First-principles data

1. ordered W0.5Mo0.5N (Pmm2, no. 25), [001] axis strained by -1.5%, remaining dimensions unchanged: MACE-MPA-0 (machine-learned potential) energy relative to the unstrained cell 4.896 meV/atom, uniaxial stress, positive in tension -10.92 GPa
2. Ag2Cu2Al (R3m), +3.6% uniaxial strain along [0001], other dimensions held: PBE energy relative to the unstrained cell 9.101 meV/atom, uniaxial stress, positive in tension 5.207 GPa
3. ordered Ge1.5Si1.5N4 (Pm, no. 6), [100] axis strained by +3%, remaining dimensions unchanged: CHGNet 0.3.0 (machine-learned potential) energy relative to the unstrained cell 7.861 meV/atom, uniaxial stress, positive in tension 7.130 GPa
4. ZrPtS4 (C2/m, no. 12), +1.5% (100) biaxial strain: optB88-vdW energy relative to the unstrained cell 3.933 meV/atom, mean in-plane stress, positive in tension 1.987 GPa
5. TlBiMo2O6 (Pmm2, no. 25), +1.5% (100) biaxial strain: r²SCAN+rVV10 (remark: doubtful) energy relative to the unstrained cell 6.022 meV/atom
6. TaVN2 (P-6, no. 174), uniaxial strain ∥ [0001]: +1.5%: SevenNet-0 (machine-learned potential) energy relative to the unstrained cell 2.343 meV/atom, uniaxial stress, positive in tension 4.656 GPa
7. Se2S (C2, no. 5), -1% (001) biaxial strain: r²SCAN+rVV10 energy relative to the unstrained cell 0.489 meV/atom, mean in-plane stress, positive in tension -0.208 GPa
8. CaTl2Si2 (P4mm, no. 99), -0.5% (110) biaxial strain: PBE energy relative to the unstrained cell 0.306 meV/atom, mean in-plane stress, positive in tension -0.309 GPa
9. LaYAl2O6 (P4/mmm), +0.75% shear strain between [110] and [001]: MACE-MPA-0+D3(BJ) (machine-learned potential) energy relative to the unstrained cell 0.257 meV/atom, shear stress 1.056 GPa
10. Zr6CoAl2 (P-62m), +1.5% uniaxial strain along [11-20]: EAM (force field) (remark: doubtful: it relaxed to a cell whose proportions differ from the given one's by over 8%) energy relative to the unstrained cell 1.024 meV/atom, uniaxial stress, positive in tension 1.039 GPa
11. ilmenite-type MnSnO3 (R-3, no. 148), -1.5% (0001) biaxial strain: PET-OMat-S (machine-learned potential) energy relative to the unstrained cell 5.254 meV/atom, mean in-plane stress, positive in tension -4.480 GPa
12. Ta2O5 (Pbam), -1.2% biaxial strain in the (010) plane: MACE-MPA-0 (machine-learned potential) (remark: doubtful: it relaxed to a cell whose proportions differ from the given one's by over 8%) energy relative to the unstrained cell 1.299 meV/atom, mean in-plane stress, positive in tension -1.008 GPa
13. MgSnZn2O4 (Cm, no. 8), [001] axis strained by +4.5%, remaining dimensions unchanged: rev-vdW-DF2 energy relative to the unstrained cell 5.809 meV/atom, uniaxial stress, positive in tension 3.011 GPa
14. Mo3FeN4 (P2/m, no. 10), uniaxial strain ∥ [010]: +3%: MACE-MPA-0 (machine-learned potential) energy relative to the unstrained cell 10.27 meV/atom, uniaxial stress, positive in tension 10.90 GPa
15. Pb6SnS7 (R-3, no. 148), uniaxial strain ∥ [11-20]: -2%: PBEsol energy relative to the unstrained cell 1.420 meV/atom, uniaxial stress, positive in tension -1.033 GPa
16. Li2Ag3 (I4/mmm, no. 139), +2.4% biaxial strain in (001), no Poisson relaxation: PBEsol energy relative to the unstrained cell 5.406 meV/atom, mean in-plane stress, positive in tension 2.448 GPa
17. PtNiCu3 (R3m, no. 160), +3% (0001) biaxial strain: PET-OMat-S (machine-learned potential) energy relative to the unstrained cell 20.76 meV/atom, mean in-plane stress, positive in tension 8.087 GPa
18. BAs (P63/mmc, no. 194), [11-20] axis strained by +4.5%, remaining dimensions unchanged: vdW-DF energy relative to the unstrained cell 33.21 meV/atom, uniaxial stress, positive in tension 11.00 GPa
19. ilmenite CdTiO3 (R-3, no. 148), -1% (0001) biaxial strain: PBEsol energy relative to the unstrained cell 2.723 meV/atom, mean in-plane stress, positive in tension -3.412 GPa
20. tetragonal K2SnBr6, [100] axis strained by +2%, remaining dimensions unchanged: PBE energy relative to the unstrained cell 0.441 meV/atom, uniaxial stress, positive in tension 0.236 GPa
21. LiCuAg6O4 (C2, no. 5), +1% (010) biaxial strain: PBE energy relative to the unstrained cell 0.639 meV/atom, mean in-plane stress, positive in tension 0.763 GPa
22. PtMoTe4 (P-6m2), -2% biaxial strain in the (0001) plane: rev-vdW-DF2 (remark: doubtful) energy relative to the unstrained cell 3.897 meV/atom
23. MoSe2, two-dimensional crystal, in-plane εxx = εyy = +3%: Stillinger-Weber (force field) energy relative to the unstrained cell 22.45 meV/atom, mean in-plane stress, positive in tension 3.547 N/m
24. C16 Zr2Ni, +3% biaxial strain in (100), no Poisson relaxation: EAM (force field) energy relative to the unstrained cell 23.17 meV/atom, mean in-plane stress, positive in tension 6.394 GPa
25. TiWRu2 (P4/mmm, no. 123), +3% biaxial strain in (001), no Poisson relaxation: PET-OMAD-S (machine-learned potential) energy relative to the unstrained cell 42.61 meV/atom, mean in-plane stress, positive in tension 14.91 GPa
26. ψ-Au3In2, -2.4% (0001) biaxial strain: PET-MAD-S 1.6 (machine-learned potential) energy relative to the unstrained cell 8.963 meV/atom, mean in-plane stress, positive in tension -2.704 GPa
27. ordered In0.25Ga0.75Te (P3m1, no. 156), uniaxial strain ∥ [1-100]: -1%: PBE+D3(BJ) energy relative to the unstrained cell 0.619 meV/atom, uniaxial stress, positive in tension -0.600 GPa
28. HfSiO4 (F-43m, no. 216), -2.4% (001) biaxial strain: SevenNet-l3i5 (machine-learned potential) energy relative to the unstrained cell 6.395 meV/atom, mean in-plane stress, positive in tension -1.814 GPa
29. LaPd3Se4 (Pm-3n), +1.5% biaxial strain in the (110) plane: PET-MAD-S 1.6 (machine-learned potential) energy relative to the unstrained cell 3.677 meV/atom, mean in-plane stress, positive in tension 1.655 GPa
30. Mg3CdZn2O6 (Cm), +1% biaxial strain in the (001) plane: PBE energy relative to the unstrained cell 1.098 meV/atom, mean in-plane stress, positive in tension 1.476 GPa
31. FeNiB (Amm2, no. 38), uniaxial strain ∥ [001]: +0.5%: MACE-MPA-0 (machine-learned potential) energy relative to the unstrained cell 0.241 meV/atom, uniaxial stress, positive in tension 1.731 GPa
32. CuAu-I Ga0.5Al0.5As, uniaxial strain ∥ [001]: +2%: RPBE+D3 energy relative to the unstrained cell 2.155 meV/atom, uniaxial stress, positive in tension 1.488 GPa